The (Va_C–Va_Si) defect complex in 4H-carborundum (4H polytype, charge 0, spin 1, on the hexagonal site of Si and the quasi-cubic site of C, about Cs symmetry, nucleus: Si with 4 C at 1.83 to 1.91 Å, 1.83 Å from the atom with the most spin, mean of 2 alike, the highest in isotropic coupling's size of 3 such) was studied in PBEsol on HSE06 geometries (remark: the ground state is unsure; the isotropic part lacks core polarization), where its isotropic ²⁹Si hyperfine coupling a equals 9.42 MHz and its axial ²⁹Si hyperfine coupling b (A∥ = a + 2b) equals -0.31 MHz.
Within HSE06, Al on Si's site next to Zn on Si's site in diamond cubic Si (Fd-3m) (charge 0, spin 1/2, about Cs symmetry, nucleus: Si with 4 Si at 2.36 to 2.37 Å, 3.82 Å from the atom with the most spin, mean of 2 alike) (remark: the cell is far too small for this state; the isotropic part lacks core polarization) is found to have an isotropic ²⁹Si hyperfine coupling a of -4.95 MHz and an axial ²⁹Si hyperfine coupling b (A∥ = a + 2b) of -2.94 MHz.
The C_Si defect in quartz (silicon(IV) oxide) (P3₂21, #154) (charge -1, spin 1/2, about C1 symmetry, nucleus: Si with 4 O at 1.61 to 1.63 Å, 2.63 Å from the atom with the most spin) was studied in PBEsol on HSE06 geometries (remark: this charge is never the stable one; the isotropic part lacks core polarization), where its isotropic ²⁹Si hyperfine coupling a equals -18.5 MHz and its axial ²⁹Si hyperfine coupling b (A∥ = a + 2b) equals -2.17 MHz.
Within DD-PBE0 on HSE06 geometries, the (C_Si–C_Si) defect complex in beta-trisilicon tetranitride (P6₃/m, #176) (charge -1, spin 1/2, about C1 symmetry, nucleus: Si with 4 N at 1.72 to 1.74 Å, 2.58 Å from the atom with the most spin) (remark: this charge is never the stable one; the isotropic part lacks core polarization) is found to have an isotropic ²⁹Si hyperfine coupling a of -81.0 MHz and an axial ²⁹Si hyperfine coupling b (A∥ = a + 2b) of -4.40 MHz.